DFT results

tetragonal LaYCu2 (P4/mmm), neutral La monovacancy (V_La), 32-site supercell; PBEsol; electronic density of states near the Fermi level (within about 0.4 eV): 0.833 states/eV per atom
rhombohedral VW8Mo4 (R-3m); optPBE-vdW; electronic density of states near the Fermi level (within about 0.4 eV): 0.508 states/eV per atom
rhombohedral RbBrF2 (11-20) (R-3m), 6.8-Å-thick slab; HSE06; surface energy: 0.13 J m-2
monoclinic Cd3O2S (010) (Cc), 5.7-Å-thick slab; HSEsol; electron affinity χ: 4.31 eV
Pd2Cu2InSn (I4mm), (100) surface, 7.5 Å film; SevenNet-0 (machine-learned potential); surface energy: 0.99 J m-2
triclinic CuZn2P2O8 (P-1); r2SCAN; maximum local spin moment: 0.703 Bohr magnetons
tetragonal Ca2FeO3Br (P4/nmm); HSE06+D3(BJ) (remark: not the ground state; doubtful); computed energy band gap: 1.22 eV
hexagonal SrGaSi (P-6m2), Ge atom occupying a Ga lattice site (Ge_Ga), 1 out of 8; HSE06; electronic density of states near the Fermi level (within about 0.4 eV): 0.323 states/eV per atom
monoclinic ordered TaWS3.5Se0.5 (Cm), two-dimensional (2D) nanosheet, number of layers: 2; r²SCAN+D3(BJ) (remark: doubtful); electron affinity χ: 5.76 eV
FeIr5 (Cm), (010) surface, 4.1 Å film; PBEsol; surface energy: 3.22 J m-2
monoclinic NbW2S3Te3 (Cm), two-dimensional (2D) nanosheet, 1 monolayer; TASK (remark: doubtful); WF: 4.76 eV
hexagonal ScNi3Ga2 (10-10) (P6_3/mmc), 7.0-Å-thick slab; PBEsol; WF: 4.60 eV
orthorhombic ZnAlNO (Pca2_1), C atom occupying a N lattice site (C_N), 1 out of 8; HSE06; lattice constant a: 5.488 Å; length of lattice vector b: 6.366 Å; lattice parameter c: 5.118 Å; doped-site bond distance d_avg, averaged over the 4 nearest neighbours: 1.969 Å; change in average atomic volume: 1.137 %
ullmannite-type IrBiTe (001), 6.5-Å-thick slab; PET-MAD-S 1.6 (machine-learned potential); surface energy: 0.94 J m-2
tetragonal AgCu2PSe4 (100) (I-42m), 5.7-Å-thick slab; HSE06; ionization potential: 5.91 eV
triclinic CsLi2YBr6 (P1), neutral Br monovacancy (V_Br) (site 6 of 6), 30-atom cell, chemical potentials of the pure elements; PBEsol; formation enthalpy: 4.06 eV
monoclinic NaAsS2 (001) (C2/c), 11.0-Å-thick slab; HSE12 (remark: doubtful: it includes the strain energy of another functional's geometry); surface energy: 0.08 J m-2
Pd2Ge (P31m), Li substituting for Pd (11-fold site), 1 in 18; r2SCAN; substitution energy E_sub: -0.35 eV
monoclinic Pt3Cu4 (C2/m); r²SCAN+SOC (remark: doubtful: it includes the strain energy of another functional's geometry); E_form: -0.12 eV/atom
tetragonal Fr2KNiF6 (I4/mmm), neutral H interstitial (H_i), 30-site supercell; HSE06; computed energy of the lowest unoccupied state relative to the highest occupied state: 1.601 eV; total spin moment per cell: 4 Bohr magnetons; maximum local spin moment: 1.785 Bohr magnetons
tetragonal Nb7Mo (I4/mmm); SG4; computed energy band gap: 0.00 eV
orthorhombic DySI (Pmmn), two-dimensional (2D) nanosheet, 1 monolayer; HSE06+D3(BJ) (remark: not the ground state); maximum local spin moment: 4.929 Bohr magnetons
rhombohedral GaGeSe (R-3m), two-dimensional (2D) nanosheet, 1 monolayer; r²SCAN+rVV10; electron affinity χ: 4.21 eV
Pd8Zn2Se (P4/mmm), neutral Se vacancy, 44-atom cell; r2SCAN; average outward displacement of the defect's nearest neighbors: -0.111 Å; maximum atomic displacement in the host lattice: 0.123 Å
MgHfTiAg (Cmm2); HSE06; volume: 19.5 Å3/atom
rhombohedral Ba2PdCuAl6 (R-3m), neutral Al monovacancy (V_Al), 40-site supercell; r2SCAN; electronic density of states near the Fermi level (within about 0.4 eV): 0.313 states/eV per atom
monoclinic InSiS3 (C2/m), two-dimensional (2D) nanosheet, number of layers: 2; PBEsol+D3(BJ); hole eff. mass (directional harmonic avg.): 0.851 m₀
Ti3Rh (Cmcm), Zr substituting for Ti (site 1 of 2), 1 in 24; r2SCAN; lattice constant a: 6.421 Å; length of lattice vector b: 8.920 Å; lattice parameter c: 4.409 Å; doped-site bond distance d_avg, averaged over the 14 nearest neighbours: 2.944 Å; change in average atomic volume: 1.116 %
Nb2Mo4IrAl (Pm), neutral Nb vacancy (site 1 of 2), 32-atom cell; HSE06; electronic density of states near the Fermi level (within about 0.4 eV): 0.710 states/eV per atom
monoclinic YO2 (010) (C2/m), 5.6-Å-thick slab; PBEsol; electron affinity χ: 1.40 eV
monoclinic TlFeS2 (C2/m), neutral Fe monovacancy (V_Fe), 32-site supercell; PBEsol (remark: doubtful: the cells may be in different spin or electronic states, so their differences needn't come from the stated change); electronic density of states near the Fermi level (within about 0.4 eV): 0.495 states/eV per atom
rhombohedral LaAg8Te6 (R-3), Au atom occupying an Ag lattice site (Au_Ag) (7-fold site), 1 out of 16; r²SCAN+rVV10; substitution energy E_sub: 0.13 eV